At the r2SCAN level, Ba3SrNb2O9 in P-3m1 shows a G_Hill of 55.89 GPa, an isotropic Young's modulus in the Voigt–Reuss–Hill (VRH) scheme of 140.9 GPa, a single-crystal elastic constant C11 of 204.5 GPa, a single-crystal elastic constant C12 of 71.61 GPa, a single-crystal elastic constant C13 of 66.97 GPa and a single-crystal elastic constant C33 of 107.9 GPa.
According to PET-OMat-S (machine-learned potential), the (100) surface of Ti5AlSn2 in I4/mcm (10.5 Å film) has a surface energy of 1.57 J/m^2.
At the PBEsol level, monoclinic GaAl4P2Sb3(010) in Cm, no. 8 (6.2 Å film) shows an IP of 5.13 eV.
According to HSE06, fergusonite gadolinium tantalate(110) in C2/c, no. 15 (4.8 Å film) has a largest local magnetic moment (spin contribution) of 6.845 Bohr magnetons.
According to r2SCAN, monoclinic SnGe4C(010) in Cm, no. 8 (3.8 Å film) has a calculated bandgap energy of 0.83 eV.
According to PBEsol+DMFT, the (010) facet of orthorhombic nickel metavanadate (NiV2O6) in Amm2, no. 38 (10.7 Å film) has a maximum dynamically screened moment of a d shell in the paramagnetic state of 1.891 Bohr magnetons and a max. instantaneous d moment of 1.930 Bohr magnetons.
At the HSE06 level, Sn_{Ta} (site 3 of 3) in monoclinic HfTa5C6 in C2/m, no. 12 (1 in 15) (remark: doubtful) shows a mean density of states in a window of roughly ±0.4 eV centred on E_F of 0.212 states/eV per atom.
At the r2SCAN+rVV10 level, V_{Au} (q = 0) (site 1 of 4) in monoclinic AuInSn in Cm, no. 8 (36-atom cell, from the pure elements) shows a ΔE_f of 1.05 eV.
According to PBEsol, monoclinic Cu2Pd5 in C2/m, no. 12 has a mean density of states in a window of roughly ±0.4 eV centred on E_F of 1.207 states/eV per atom.
According to vdW-DF-C09, Cu_{Hf} (q = 0) in monoclinic Cu2HfSe3 in P21/m, no. 11 (24-atom cell) (remark: doubtful) has a calculated largest energy gap near the Fermi level of 0.458 eV.
According to HSE06, Ti4C3Ge MAX phase has a formation energy from the elements of -1.01 eV atom⁻¹.
According to r2SCAN, Na_{Mg} in orthorhombic Mg2InSbN4 in Pmn21, no. 31 (1 in 16) has an a-axis length of 6.829 Å, a unit-cell parameter b of 5.980 Å, a lattice constant c of 5.506 Å, an average of the 4 shortest interatomic distances from the doping site of 2.300 Å and a relative change in volume per atom of 0.933 %.